DFT results

clean (110) surface of molybdenum in comparison with amorphous SiO2 bearing 4.1 OH per square nanometer, initial uptake of (ethylcyclopentadienyl)(pyrrolyl)ruthenium with no inhibitor, precursor partial pressure 10 Pa by transition-state theory on rev-vdW-DF2//r2SCAN+rVV10 (no better than guessing on published processes) (remark: this method missed its lab check on sticking probabilities; first steps on ideal surfaces, not a film's selectivity; one patch of a glass that a learned potential made; the slab has a lower form; this approach missed its lab check on selectivity; uptake on Mo(110) may be too high; uptake on SiO2 is rough) -> log10[uptake rate on Mo(110) / uptake rate on SiO2] at 250 °C 5.6, log10[uptake rate on Mo(110) / uptake rate on SiO2] at 350 °C 4.8